## (100)-oriented Ti₂TaNbN₄ surface in I4/mmm, tetragonal, 8.6 Å slab
r2SCAN results
electron work function: 2.83 eV

## (110)-oriented La₃Ir₃Ga₂ surface in Cmcm, orthorhombic, 7.8 Å slab
HSE06 results
electron work function: 2.58 eV

## (112̄0)-oriented LaPdP surface in P6₃/mmc, hexagonal, 6.3 Å slab
SG4 results
electron work function: 3.39 eV

## (101̄0)-oriented Mn₂ZnC surface in P6₃/mmc, hexagonal, 7.3 Å slab
r2SCAN results
electron work function: 3.84 eV

## TaW2 in C2/m, (001) surface, 12.1 Å film
PBEsol results
electron work function: 3.86 eV

## TaNi3 in R-3m, (0001) surface, 19.2 Å film
r2SCAN results
electron work function: 5.05 eV

## HfAuAl in P63/mmc, (11-20) surface, 8.9 Å film
LDA results
electron work function: 4.49 eV

## TaRh3 in R-3m, (0001) surface, 17.7 Å film
r2SCAN results
electron work function: 4.91 eV

## (001)-oriented RuAl₂ surface in I4/mmm, tetragonal, 8.4 Å slab
PBEsol results
electron work function: 3.06 eV

## SrCu, (11-20) film, about 8 Å thick, with Au for the outermost Cu
r2SCAN results
electron work function: 2.96 eV

## ScHfCoZn in P4mm, (110) surface, 6.7 Å film
HSE06 results
electron work function: 3.90 eV

## (001)-oriented Ti₅Se₄ surface in I4/m, tetragonal, 6.9 Å slab
r2SCAN+SOC results
electron work function: 3.79 eV

## VSn in P6/mmm, (10-11) surface, 7.6 Å film
HISS results
electron work function: 4.38 eV

## (101)-oriented Zr₄CuAs surface in P4/mcc, tetragonal, 4.1 Å slab
LDA results
electron work function: 3.52 eV

## Ti₃In, (001)-oriented film, ~10 Å thick ({10-10} of the parent hexagonal lattice), outermost In replaced by Ga
LDA results
electron work function: 4.06 eV

## (100)-oriented BaAu₃Si surface in I4mm, tetragonal, 9.3 Å slab
TM results
electron work function: 3.56 eV